Computed values

According to PBEsol at r2SCAN's lattice, the point defect P_S in zinc-blende ZnS (Td configuration in charge state -1) has an average P–Zn bond length (4 bonds of the defect P, 64-site supercell, single k-point) of 2.267 Å.